a-Si3N4 surface bearing 4.3 NH2 groups and 4.3 NH groups per nm², inhibitor layer of imidazole (bound by imidazole → C3H3N2* + H*, opening a bond of the surface), surface cell area 1.16 nm²; optB88-vdW//r2SCAN+rVV10 (remark: r2SCAN+rVV10 missed its lab check on layers' densities and losses; one more molecule would fit; one patch of a glass that a learned potential made; sensitive to the site; the slab has a lower form; this layer may not form); saturation coverage θ_sat (filled until no sites remain or further molecules gain over 0.7 eV less than the first): 1.7 molecules per nm²
amorphous WO3 with 4.1 OH per nm² (a model of tungsten's native oxide), inhibitor layer of pyridine (bound by pyridine + H* → C5H6N*), 1.46 nm² cell; r2SCAN+rVV10 (remark: this method missed its lab check on layers' densities and losses; one more molecule would fit; one patch of a glass that a learned potential made; this layer may not form); saturation coverage θ_sat (filled until no sites remain or further molecules gain over 0.5 eV less than the first): 1.4 molecules per nm²
bare Cu(111), inhibitor layer of imidazole (bound by imidazole → C3H3N2* + ½ H2), 1.48 nm² cell; rev-vdW-DF2//r2SCAN+rVV10 (remark: r2SCAN+rVV10 missed its lab check on layers' densities and losses); saturation coverage θ_sat (filled until no sites remain or further molecules gain over 0.5 eV less than the first): 6.1 molecules per nm²
methylated amorphous SiO2 as a model for SiOCH, with 2.8 Si–CH3 nm⁻² and 1.4 OH nm⁻², inhibitor layer of hexafluoroacetylacetone (enol) (bound by Hhfac + OH* → C5HO2F6* + H2O), surface cell area 1.45 nm²; rev-vdW-DF2//r2SCAN+rVV10 (remark: r2SCAN+rVV10 missed its lab check on layers' densities and losses; another form might fill its gaps; one patch of a glass that a learned potential made; the slab may have a lower form; this layer may not form); saturation coverage θ_sat (filled until no sites remain or further molecules gain over 0.6 eV less than the first): 0.7 molecules per nm²
bare W(110), inhibitor layer of trimethoxy(propyl)silane (bound by Si(nPr)(OMe)3 → SiC5H13O2* + CH2O* + ½ H2), 1.48 nm² cell; rev-vdW-DF2//r2SCAN+rVV10 (remark: r2SCAN+rVV10 missed its lab check on layers' densities and losses; its electronic state is in doubt); saturation coverage θ_sat (filled until no sites remain or further molecules gain over 1.8 eV less than the first): 2.0 molecules per nm²
bare Ru(0001), inhibitor layer of acetylacetone (enol) (bound by Hacac → C5H7O2* + ½ H2), 1.57 nm² cell; optB88-vdW//r2SCAN+rVV10 (remark: r2SCAN+rVV10 missed its lab check on layers' densities and losses); saturation coverage θ_sat (filled until no sites remain or further molecules gain over 1.9 eV less than the first): 3.2 molecules per nm²
amorphous Al2O3 with 7.2 OH per 100 Å² of surface, inhibitor layer of benzenethiol (bound by PhSH + OH* → C6H5S* + H2O), surface cell area 1.11 nm²; rev-vdW-DF2//r2SCAN+rVV10 (remark: r2SCAN+rVV10 missed its lab check on layers' densities and losses; one patch of a glass that a learned potential made; the full layer is unfavourable at 200 °C and 100 Pa; the slab has a lower form); saturation coverage θ_sat (filled until no sites remain or further molecules gain over 0.6 eV less than the first): 3.6 molecules per nm²
amorphous HfO2 with 6.7 OH per 100 Å² of surface, inhibitor layer of pentanenitrile (bound by BuCN + H* → C5H10N*), surface cell area 1.19 nm²; HSE06-D3(BJ)//r2SCAN+rVV10 (remark: r2SCAN+rVV10 missed its lab check on layers' densities and losses; one patch of a glass that a learned potential made; this layer may not form); saturation coverage θ_sat (filled until no sites remain or further molecules gain over 0.5 eV less than the first): 3.3 molecules per nm²